PET-OMat-S (machine-learned potential) run on WTiSe3Te, 2D form, under an in-plane biaxial strain of +1.5% finished: E(ε) − E(0) = 4.492 meV atom⁻¹, avg. in-plane σ2D (tension > 0) = 1.368 N/m
PBE run on trigonal YLuAl2O6 (P-3m1), +2% (0001) biaxial strain finished: E(ε) − E(0) = 6.245 meV atom⁻¹, mean in-plane stress (negative in compression) = 4.283 GPa
PBEsol run on trigonal LuGaO3 (P3m1), -1.2% (0001) biaxial strain finished: E(ε) − E(0) = 3.185 meV atom⁻¹, mean in-plane stress (negative in compression) = -3.620 GPa
r2SCAN+rVV10 run on B6O (R-3m), +1.6% uniaxial strain along [1-100] finished: E(ε) − E(0) = 3.222 meV atom⁻¹, uniaxial stress (tension positive) = 9.135 GPa
PET-OMAD-S (machine-learned potential) run on Mn3Ir (P63/mmc), +1.6% biaxial strain in the (11-20) plane finished: E(ε) − E(0) = 9.373 meV atom⁻¹, mean in-plane stress (negative in compression) = 8.195 GPa
PBEsol+SOC run on tetragonal ordered PbS0.5Se0.5 (P4/mmm), -2.4% (110) biaxial strain finished: E(ε) − E(0) = 16.72 meV atom⁻¹, mean in-plane stress (negative in compression) = -4.396 GPa
PBE run on orthorhombic ordered InP0.75As0.25 (Amm2), +1.5% shear, axes [100] and [001] finished: E(ε) − E(0) = 0.742 meV atom⁻¹, shear stress σs = 0.582 GPa
PET-OMAD-S (machine-learned potential) run on Sn3CGe2 (I-4m2), +3% uniaxial strain along [110] finished: E(ε) − E(0) = 4.011 meV atom⁻¹, uniaxial stress (tension positive) = 1.881 GPa
PBEsol run on trigonal Cd6S2Se3Te (P31m), uniaxial strain ε = +1.2% along [0001] finished: E(ε) − E(0) = 0.645 meV atom⁻¹, uniaxial stress (tension positive) = 0.733 GPa
PET-OMAD-S+D3(BJ) (machine-learned potential) run on monoclinic Sc5In2GaN8 (Cm), +1.5% strain along [100], no Poisson relaxation finished: E(ε) − E(0) = 3.050 meV atom⁻¹, uniaxial stress (tension positive) = 5.852 GPa
PBE+D3(BJ) run on monoclinic Ti2Sn3S10 (C2/m), uniaxial strain ε = +0.75% along [010] finished: E(ε) − E(0) = 0.425 meV atom⁻¹, uniaxial stress (tension positive) = 0.932 GPa
MACE-MPA-0 (machine-learned potential) run on tetragonal Ba3TaTi2O9 (P4/mmm), +2% (001) biaxial strain finished: E(ε) − E(0) = 9.714 meV atom⁻¹, mean in-plane stress (negative in compression) = 5.551 GPa
SevenNet-0+D3(BJ) (machine-learned potential) run on orthorhombic HfSn3O8 (C222), -1.5% (001) biaxial strain finished: E(ε) − E(0) = 3.022 meV atom⁻¹, mean in-plane stress (negative in compression) = -2.314 GPa
PBE+rVV10L run on rhombohedral MoSTe (R3m), +3% equibiaxial strain in (0001), other strain components zero finished: E(ε) − E(0) = 22.98 meV atom⁻¹, mean in-plane stress (negative in compression) = 5.461 GPa
rev-vdW-DF2 run on cubic ruthenium tetroxide (P-43n), -2.4% (111) biaxial strain finished: E(ε) − E(0) = 2.315 meV atom⁻¹, mean in-plane stress (negative in compression) = -0.745 GPa
PET-OMAD-S+D3(BJ) (machine-learned potential) run on monoclinic Hf2ZrTiO8 (Pm), uniaxial strain ε = -2.4% along [001] finished: E(ε) − E(0) = 2.227 meV atom⁻¹, uniaxial stress (tension positive) = -2.614 GPa
SevenNet-0+D3(BJ) (machine-learned potential) run on tetradymite-type Sb2SeTe2 (R-3m), uniaxial strain ε = +1.5% along [11-20] finished: E(ε) − E(0) = 0.719 meV atom⁻¹, uniaxial stress (tension positive) = 0.518 GPa
MACE-MPA-0 (machine-learned potential) run on rhombohedral ordered Mg0.5Cd0.5S (R3m), +3% equibiaxial strain in (10-10), other strain components zero finished: E(ε) − E(0) = 15.64 meV atom⁻¹, mean in-plane stress (negative in compression) = 3.181 GPa
PET-OMat-S (machine-learned potential) run on Y2VPO8 (I-4m2), -1% biaxial strain in the (001) plane finished: E(ε) − E(0) = 1.794 meV atom⁻¹, mean in-plane stress (negative in compression) = -2.264 GPa
PW91 run on hexagonal thallium (P63/mmc), -1% (0001) biaxial strain (remark: doubtful) finished: E(ε) − E(0) = 1.264 meV atom⁻¹
PBEsol run on zincblende gallium antimonide, uniaxial strain ε = +1.5% along [111] finished: E(ε) − E(0) = 1.668 meV atom⁻¹, uniaxial stress (tension positive) = 1.361 GPa
Tersoff (force field) run on wurtzite silicon carbide, +0.5% (0001) biaxial strain finished: E(ε) − E(0) = 0.948 meV atom⁻¹, mean in-plane stress (negative in compression) = 2.984 GPa
PET-OMat-S (machine-learned potential) run on MnCo4Ni3 (P-4m2), -1.5% biaxial strain in the (100) plane finished: E(ε) − E(0) = 3.742 meV atom⁻¹, mean in-plane stress (negative in compression) = -3.764 GPa
PET-OMat-S (machine-learned potential) run on rhombohedral NiAgCu4Al2 (R3m), uniaxial strain ε = -1.6% along [11-20] finished: E(ε) − E(0) = 0.306 meV atom⁻¹, uniaxial stress (tension positive) = -0.297 GPa
MEAM (force field) run on wurtzite aluminum nitride (P63mc), -1% (10-10) biaxial strain finished: E(ε) − E(0) = 1.941 meV atom⁻¹, mean in-plane stress (negative in compression) = -2.819 GPa
PET-OMat-S (machine-learned potential) run on SiGeO4 (P21/c), +2.25% biaxial strain in the (001) plane finished: E(ε) − E(0) = 10.82 meV atom⁻¹, mean in-plane stress (negative in compression) = 8.199 GPa
CHGNet 0.3.0 (machine-learned potential) run on Fe3Au3O8 (R32), -3% biaxial strain in the (0001) plane finished: E(ε) − E(0) = 5.820 meV atom⁻¹, mean in-plane stress (negative in compression) = -2.080 GPa
PBEsol run on monoclinic Sn2GeSi3N8 (Pm), -2% (001) biaxial strain finished: E(ε) − E(0) = 8.217 meV atom⁻¹, mean in-plane stress (negative in compression) = -5.260 GPa
PBE run on monoclinic In2AlAsSb2 (Pm), +0.5% (010) biaxial strain finished: E(ε) − E(0) = 0.429 meV atom⁻¹, mean in-plane stress (negative in compression) = 0.448 GPa
PET-OMat-S (machine-learned potential) run on rhombohedral Ta4Nb3C7 (R-3m), +1% (0001) biaxial strain finished: E(ε) − E(0) = 3.443 meV atom⁻¹, mean in-plane stress (negative in compression) = 4.843 GPa
Stillinger-Weber (force field) run on 4H-zinc sulfide (P63mc), +3% equibiaxial strain in (0001), other strain components zero finished: E(ε) − E(0) = 17.13 meV atom⁻¹, mean in-plane stress (negative in compression) = 4.568 GPa
PET-OMat-S (machine-learned potential) run on trigonal ordered CdSe0.5Te0.5 (P3m1), -1.5% (0001) biaxial strain finished: E(ε) − E(0) = 3.304 meV atom⁻¹, mean in-plane stress (negative in compression) = -1.091 GPa